| formula | space group | case | theory | remark | valence band maximum below the vacuum level [eV] |
|---|---|---|---|---|---|
| In3GaSe3S | Pm | two-dimensional crystal, N = 2 layers | PBE+D3(BJ) | doubtful | 5.67 |
| ordered Mg0.5Zn0.5O (11-20) | P3m1 | film thickness 4.9 Å | PBE | - | 5.69 |
| β-silicon nitride (0001) | - | film thickness 5.9 Å | r2SCAN | - | 6.40 |
| CaHfO2F2 (11-20) | R3m | film thickness 7.4 Å | PBE | - | 5.68 |
| B2NP (11-20) | R3m | film thickness 7.2 Å | r2SCAN | - | 5.20 |
| ordered In0.5Ga0.5Sb (11-20) | P3m1 | film thickness 4.5 Å | PBE | - | 5.04 |
| NaLaTe2 (10-10) | R-3m | film thickness 4.0 Å | PBEsol | - | 4.46 |
| wurtzite aluminum phosphide (11-20) | P63mc | film thickness 7.8 Å | PBE0@PBE | - | 6.68 |